Computed values

Within HSE06, a neutral tellurium interstitial (Te<sub>i</sub>) in Cs1 Te4 (space group No. 14) (supercell of 40 atoms, under cesium-rich conditions) (remark: doubtful: it includes the strain energy of another functional's geometry) is found to have a formation energy E<sub>f</sub> of 1.5 eV. A neutral niobium vacancy (V<sub>Nb</sub>) (site 2 of 3) in Ge1 Nb5 (space group No. 65) (supercell of 24 atoms, under germanium-rich conditions) was studied in SevenNet-0 (machine-learned potential) (remark: doubtful: it relaxed to a cell whose proportions differ from the given one's by over 8%), where its formation energy E<sub>f</sub> equals 1.6 eV. Within HSE06, a neutral gallium vacancy (V<sub>Ga</sub>) (site 2 of 3) in Ga5 In3 P8 (space group No. 38) (supercell size: 32 atoms, reference: pure elements) (remark: doubtful: it includes the strain energy of another functional's geometry) is found to have a formation energy E<sub>f</sub> of 5.3 eV. A neutral indium vacancy (V<sub>In</sub>) (site 2 of 2) in Ga1 In3 Sb4 (space group No. 121) (supercell size: 40 atoms, reference: pure elements) was studied in PET-OMat-S (machine-learned potential), where its formation energy E<sub>f</sub> equals 1.9 eV. A neutral potassium interstitial (K<sub>i</sub>) in Ge1 K1 Rb1 Zn1 (space group No. 38) (supercell size: 32 atoms, reference: pure elements) was studied in r2SCAN+rVV10, where its formation energy E<sub>f</sub> equals 1.5 eV. Within vdW-DF-C09, neutral antisite aluminum on the antimony sublattice (Al<sub>Sb</sub>) (site 3 of 3) in Al4 In1 Sb5 (space group No. 119) (supercell size: 30 atoms, reference: pure elements) (remark: doubtful: it includes the strain energy of another functional's geometry) is found to have a formation energy E<sub>f</sub> of 2.6 eV. A neutral H interstitial in Li2HfF6 (space group P-31m) (27-atom cell, from the pure elements) was studied in PBEsol (remark: doubtful: the cell's symmetry or starting geometry may have kept it from a lower structure), where its formation energy E<sub>f</sub> equals 3.6 eV. A neutral Se-on-S antisite (site 1 of 2) in Pb6S2SeTe3 (space group C2) (36-atom cell, from the pure elements) was studied in HSE06 (remark: doubtful: it includes the strain energy of another functional's geometry), where its formation energy E<sub>f</sub> equals -0.2 eV. Neutral antisite yttrium on the lanthanum sublattice (Y<sub>La</sub>) in Ga3 La2 Pt4 Y1 (space group No. 21) (supercell size: 30 atoms, reference: pure elements) was studied in PET-OMAD-S (machine-learned potential) (remark: doubtful), where its formation energy E<sub>f</sub> equals 0.1 eV. Within r2SCAN+rVV10, a neutral Ar interstitial in CaGe2P2 (space group R-3m) (35-atom cell, from the pure elements) is found to have a formation energy E<sub>f</sub> of 5.7 eV. Neutral antisite aluminum on the nickel sublattice (Al<sub>Ni</sub>) (site 1 of 3) in Al6 Co1 Cu2 Ni3 (space group No. 38) (supercell size: 24 atoms, reference: pure elements) was studied in HSE06 (remark: doubtful: it includes the strain energy of another functional's geometry), where its formation energy E<sub>f</sub> equals 1.2 eV. Neutral antisite aluminum on the gallium sublattice (Al<sub>Ga</sub>) (site 4 of 4) in Al1 As4 Ga4 Sb1 (space group No. 160) (supercell size: 30 atoms, reference: pure elements) was studied in r2SCAN+rVV10 (remark: doubtful: it includes the strain energy of another functional's geometry), where its formation energy E<sub>f</sub> equals -0.3 eV. Within PET-OMat-S (machine-learned potential), a neutral tantalum vacancy (V<sub>Ta</sub>) in N4 Ta1 W3 (space group No. 25) (supercell size: 32 atoms, reference: pure elements) is found to have a formation energy E<sub>f</sub> of 0.8 eV. Within r2SCAN, neutral antisite titanium on the niobium sublattice (Ti<sub>Nb</sub>) (next to 2 Cu, 8 Nb and 4 Ti) in Cu1 Nb2 Ti1 (space group No. 99) (supercell size: 32 atoms, reference: pure elements) is found to have a formation energy E<sub>f</sub> of 0.2 eV. A neutral N vacancy (site 1 of 8) in Sc2In3Ga3N8 (space group Cm) (32-atom cell, from the pure elements) was studied in PBEsol, where its formation energy E<sub>f</sub> equals 2.2 eV. Within HSE06, neutral antisite tin on the zirconium sublattice (Sn<sub>Zr</sub>) (15-fold site) in Al1 Sn2 Zr5 (space group No. 15) (supercell size: 32 atoms, reference: pure elements) (remark: doubtful: it includes the strain energy of another functional's geometry) is found to have a formation energy E<sub>f</sub> of 0.9 eV. A neutral Ba vacancy (4-fold site) in Ba8Pt5 (space group Amm2) (26-atom cell, Pt-rich) was studied in PBEsol, where its formation energy E<sub>f</sub> equals 0.6 eV. A neutral bismuth vacancy (V<sub>Bi</sub>) in Bi1 K1 Se2 (space group No. 160) (supercell size: 28 atoms, reference: pure elements) was studied in vdW-DF2, where its formation energy E<sub>f</sub> equals 3.8 eV. Within LDA, a neutral indium interstitial (In<sub>i</sub>) in Br6 Cs1 In2 Y1 (space group No. 146) (supercell size: 30 atoms, reference: pure elements) (remark: doubtful: it includes the strain energy of another functional's geometry) is found to have a formation energy E<sub>f</sub> of 1.9 eV. A neutral Hf vacancy (next to 6 C) in Hf4BC3 (space group Pm-3m) (32-atom cell, from the pure elements) was studied in PBEsol, where its formation energy E<sub>f</sub> equals 10.0 eV. A neutral rhodium vacancy (V<sub>Rh</sub>) in Ge4 Ni3 Rh1 (space group No. 6) (supercell size: 32 atoms, reference: pure elements) was studied in vdW-DF2 (remark: doubtful: it includes the strain energy of another functional's geometry), where its formation energy E<sub>f</sub> equals 0.3 eV. Within TM, a neutral Sc-on-Al antisite in Sc3RuAl2 (space group P4/mmm) (24-atom cell, from the pure elements) (remark: doubtful: it includes the strain energy of another functional's geometry) is found to have a formation energy E<sub>f</sub> of 1.6 eV. Within PET-OMAD-S (machine-learned potential), a neutral titanium vacancy (V<sub>Ti</sub>) (11-fold site) in Al1 As2 Ti6 (space group No. 157) (supercell size: 27 atoms, reference: pure elements) (remark: doubtful: a label or description may not fit the structure that was computed) is found to have a formation energy E<sub>f</sub> of 0.3 eV. A neutral germanium vacancy (V<sub>Ge</sub>) (site 1 of 4) in Ge4 Si5 Sn3 (space group No. 1) (supercell size: 24 atoms, reference: pure elements) was studied in PET-OMAD-S (machine-learned potential), where its formation energy E<sub>f</sub> equals 1.5 eV. A neutral Ge vacancy (site 2 of 2) in YGe2TaO8 (space group I-4) (24-atom cell, from the pure elements) was studied in SevenNet-l3i5 (machine-learned potential), where its formation energy E<sub>f</sub> equals 10.2 eV. Within PET-MAD-S 1.6 (machine-learned potential), a neutral Si vacancy in Ti2SiGe3 (space group C222) (36-atom cell, from the pure elements) is found to have a formation energy E<sub>f</sub> of 1.4 eV. Within r2SCAN, neutral antisite rhodium on the copper sublattice (Rh<sub>Cu</sub>) (site 2 of 3) in Cu5 Rh3 (space group No. 166) (supercell of 32 atoms, under copper-rich conditions) is found to have a formation energy E<sub>f</sub> of -0.2 eV. Neutral antisite zinc on the tantalum sublattice (Zn<sub>Ta</sub>) in Mn4 Ta1 Zn1 (space group No. 216) (supercell size: 24 atoms, reference: pure elements) was studied in PBEsol, where its formation energy E<sub>f</sub> equals 2.2 eV. Within mBEEF, a neutral Ni-on-Y antisite in MgYNi4 (space group F-43m) (24-atom cell, from the pure elements) (remark: doubtful: it includes the strain energy of another functional's geometry) is found to have a formation energy E<sub>f</sub> of 2.8 eV. A neutral zinc vacancy (V<sub>Zn</sub>) in Ba3 Mg4 Zn4 (space group No. 121) (supercell size: 33 atoms, reference: pure elements) was studied in PBEsol, where its formation energy E<sub>f</sub> equals 0.4 eV. Within HSE06, a neutral Te-on-S antisite in Zn3S2Te (space group Imm2) (30-atom cell, from the pure elements) (remark: doubtful: it includes the strain energy of another functional's geometry) is found to have a formation energy E<sub>f</sub> of 1.0 eV. Within HSE06, a neutral hafnium vacancy (V<sub>Hf</sub>) in C6 Hf1 Ta5 (space group No. 164) (supercell size: 48 atoms, reference: pure elements) (remark: doubtful: it includes the strain energy of another functional's geometry) is found to have a formation energy E<sub>f</sub> of 6.4 eV.